Calculated properties

When Al on Hf's site next to interstitial H in monoclinic HfO2 in P21/c (charge -1, spin 1/2, about C1 symmetry, nucleus: Hf with 7 O at 2.05 to 2.36 Å and 1 H at 2.56 Å, with the most spin) is calculated with DD-PBE0 on HSE06 geometries (remark: hardly checked against measurements for such a metal; this charge is never the stable one; the orbital term is left out, and may be large; the isotropic part lacks core polarization), the Hf-177 isotropic HFCC is -15.0 MHz and the axial hyperfine constant b of hafnium-177 with A∥ = a + 2b is 6.88 MHz.